## ZnAl<sub>2</sub>GeN<sub>4</sub> (I-42m), Ag incorporated on the Zn sublattice (Ag<sub>Zn</sub>), 1 in 5
r2SCAN results
net spin moment of the cell: 1 μB
largest spin moment on one atom: 0.239 μB

## stishovite (SiO2) (P42/mnm), Na substituting for Si, 6.25% Na
PBEsol results
remark: doubtful: the moment doesn't fit the electron count, so bands are partly filled on this k-mesh
net spin moment of the cell: 1.727 μB
largest spin moment on one atom: 0.194 μB

## ytterbium manganese antimonide (YbMnSb<sub>2</sub>) (P4/nmm), neutral Sb vacancy (V<sub>Sb</sub>) (8-fold site), 32-atom cell
PBEsol results
remark: doubtful: the moment doesn't fit the electron count, so bands are partly filled on this k-mesh
net spin moment of the cell: 0.511 μB
largest spin moment on one atom: 3.341 μB

## barium strontium tantalum oxide (Ba<sub>3</sub>SrTa<sub>2</sub>O<sub>9</sub>) (P-3m1), Ge incorporated on the Ta sublattice (Ge<sub>Ta</sub>), 1 in 4
TASK results
net spin moment of the cell: 1.013 μB
largest spin moment on one atom: 0.242 μB

## Al<sub>7</sub>P<sub>6</sub>As (Imm2), Mg incorporated on the Al sublattice (Mg<sub>Al</sub>) (site 1 of 4), 1 in 14
MS-B86bl results
remark: doubtful: the moment doesn't fit the electron count, so bands are partly filled on this k-mesh
net spin moment of the cell: 0.633 μB
largest spin moment on one atom: 0.073 μB

## MgCd<sub>2</sub>SSe<sub>2</sub> (Cm), Bi incorporated on the Se sublattice (Bi<sub>Se</sub>) (site 4 of 4), 1 in 12
r2SCAN results
net spin moment of the cell: 1 μB
largest spin moment on one atom: 0.296 μB

## silver platinum fluoride (Ag<sub>3</sub>PtF<sub>7</sub>) (Cm), neutral Ag vacancy (V<sub>Ag</sub>) (3-fold site), 33-atom cell
PBEsol results
net spin moment of the cell: 0.931 μB
largest spin moment on one atom: 0.195 μB

## Hf2Zr2S7Se (P3m1), neutral Hf interstitial, 48-atom cell
DD-r²SCANH results
remark: doubtful
net spin moment of the cell: 0.500 μB
largest spin moment on one atom: 0.056 μB

## nickel orthosilicate spinel, Se incorporated on the O sublattice (Se<sub>O</sub>), 1 in 16
r2SCAN results
net spin moment of the cell: 16 μB
largest spin moment on one atom: 1.701 μB

## In<sub>7</sub>As<sub>3</sub>Sb<sub>4</sub> (Cm), neutral In vacancy (V<sub>In</sub>) (site 6 of 7), 42-atom cell
SCAN+rVV10 results
remark: doubtful
net spin moment of the cell: 0.333 μB
largest spin moment on one atom: 0.041 μB

## Zr<sub>2</sub>Sn<sub>2</sub>S<sub>3</sub>Se<sub>5</sub> (P3m1), neutral Se vacancy (V<sub>Se</sub>) (site 5 of 5), 36-atom cell
LDA results
remark: doubtful
net spin moment of the cell: 0.000 μB
largest spin moment on one atom: 0.000 μB

## LiNbO3-type lithium tantalate, Ca incorporated on the Li sublattice (Ca<sub>Li</sub>), 1 in 8
TASK results
remark: doubtful
net spin moment of the cell: 0.258 μB
largest spin moment on one atom: 0.068 μB

## indium bismuth arsenide (In<sub>8</sub>BiAs<sub>9</sub>) (R3m), far pair
LDA results
remark: doubtful
net spin moment of the cell: 0.001 μB

## sodium calcium yttrium fluoride (NaCaYF<sub>6</sub>) (P3), neutral H interstitial defect (H<sub>i</sub>), 27-atom cell
AM05 results
net spin moment of the cell: 1 μB
largest spin moment on one atom: 0.368 μB

## MgGeNb<sub>2</sub>O<sub>8</sub> (Cm), Mo incorporated on the Nb sublattice (Mo<sub>Nb</sub>) (site 2 of 2), 1 in 8
LDA+U results
net spin moment of the cell: 1 μB
largest spin moment on one atom: 0.700 μB

## InCdTiCl6 (P312), neutral In interstitial, 27-atom cell
r2SCAN results
net spin moment of the cell: 4 μB
largest spin moment on one atom: 1.168 μB

## KDP-type H<sub>6</sub>AsNO<sub>4</sub>, Sn incorporated on the As sublattice (Sn<sub>As</sub>), 1 in 4
AM05 results
net spin moment of the cell: 1 μB

## RuAl2 (Fddd), Ti substituting for Ru, 1 in 8
r2SCAN results
remark: doubtful: the moment doesn't fit the electron count, so bands are partly filled on this k-mesh
net spin moment of the cell: 3.625 μB
largest spin moment on one atom: 1.443 μB

## ordered HfS<sub>1.25</sub>Se<sub>0.75</sub> (P3m1), neutral Se vacancy (V<sub>Se</sub>) (site 1 of 3), 36-atom cell
LDA results
net spin moment of the cell: 0.000 μB
largest spin moment on one atom: 0.000 μB

## ordered Mg<sub>0.125</sub>Zn<sub>0.875</sub>O (Cm), neutral Zn vacancy (V<sub>Zn</sub>) (site 5 of 7), 32-atom cell
r²SCAN+rVV10 results
remark: doubtful: the moment doesn't fit the electron count, so bands are partly filled on this k-mesh
net spin moment of the cell: 1.75 μB
largest spin moment on one atom: 0.416 μB

## MgS (Pmmn), Au substituting for Mg (site 2 of 2), 1 in 24
LDA results
net spin moment of the cell: 0.999 μB
largest spin moment on one atom: 0.282 μB

## AgSe2NbO7 (Cmcm), Ga substituting for Se, 1 in 8
r²SCAN+D3(BJ) results
net spin moment of the cell: 1 μB
largest spin moment on one atom: 0.311 μB

## ordered BeS<sub>0.5</sub>Se<sub>0.5</sub> (P-4m2), As incorporated on the S sublattice (As<sub>S</sub>), 1 in 16
PBEsol results
net spin moment of the cell: 0.996 μB
largest spin moment on one atom: 0.234 μB

## scheelite-type lutetium orthovanadate, Ti incorporated on the Lu sublattice (Ti<sub>Lu</sub>), 1 in 4
PBEsol results
net spin moment of the cell: 0.990 μB
largest spin moment on one atom: 0.254 μB